In₇As₃Sb₄ (R3m) by r2SCAN => lowest optical phonon at the zone centre (negative if imaginary) 21.89 cm⁻¹, mean lattice thermal conductivity at 300 K 9.908 W/(m K), lattice thermal conductivity across the c axis at 300 K 10.56 W/(m K), lattice thermal conductivity along the c axis at 300 K 8.600 W/(m K), mean lattice thermal conductivity at 300 K with a single isotope of each element 9.941 W/(m K)
Xe (xenon) (P6₃/mmc) by rVV10 => lowest optical phonon at the zone centre (negative if imaginary) 24.68 cm⁻¹